First-principles data

a mean-field microkinetic model on RPBE//rev-vdW-DF2 (worse than guessing on published processes) predicts that thermal atomic layer deposition of IrAl from IrH(PF3)4 followed by AlH(CH3)2 on the mixed Al/Ir-terminated IrAl(110) surface (doses: 10 Pa for 2 s then 100 Pa for 10 s, with 5 s purges) (remark: this model missed its lab check; growth from the precursor alone may be false; saturation is unsure, as dense layers rebuild the surface; no growth of IrAl, with solid C favoured; that may be false, as this functional puts deposition too far uphill) has a net number of Al atoms deposited per unit area per cycle at 100 °C of 0.00 atoms/nm², a net number of Ir atoms deposited per unit area per cycle at 100 °C of 0.00 atoms/nm², a net number of Al atoms deposited per unit area per cycle at 200 °C of 0.00 atoms/nm², a net number of Ir atoms deposited per unit area per cycle at 200 °C of 0.00 atoms/nm², a net number of Al atoms deposited per unit area per cycle at 300 °C of 0.00 atoms/nm² and a net number of Ir atoms deposited per unit area per cycle at 300 °C of 0.00 atoms/nm².

a mean-field microkinetic model on optB88-vdW//rev-vdW-DF2 (worse than guessing on published processes) gives a three-step thermal ALD process for NiAl on the Al/Ni-terminated (110) surface of NiAl with Ni(Me-amd)2, AlI3 and H2 dosed in that order (doses: 10 Pa for 2 s then 100 Pa for 10 s then 100 Pa for 10 s, with 5 s purges, Me-amd: N,N'-dimethylacetamidinate) (remark: this model missed its lab check; growth from the precursor alone may be false; the precursor already loosens a ligand as it lands; the model has no sink for the precursor's carbon, so any that stays limits growth; unlimited, CVD-like growth from an endless supply of gas, off the film's composition, with solid C favoured; not yet steady) a net number of Al atoms deposited per unit area per cycle at 100 °C of 0.00 atoms/nm² and a net number of Ni atoms deposited per unit area per cycle at 100 °C of 0.46 atoms/nm².